First-principles data

* (0001) face of wurtzite-structure ZnO after hydroxylation, carrying 5.6 OH bridges per nm², Zn atom (in C2H5OZn; bonded to O, and to 2 O of the surface) of the adsorbed product of the step O-ZnEt* + H2O2 → O-Zn(OEt)* + H2O (earlier: ZnEt2 binds at O-H and loses Et as C2H6), 0.92 nm⁻² coverage: r2SCAN+rVV10 (remark: the slab has an unscreened polarization field; the product may have lower forms) bond length Zn-O 1.98 Å, shortest bond length Zn-O (to the surface) 1.81 Å, longest bond length Zn-O (to the surface) 1.91 Å, height above the adsorbate-free surface's top heavy atom 0.9 Å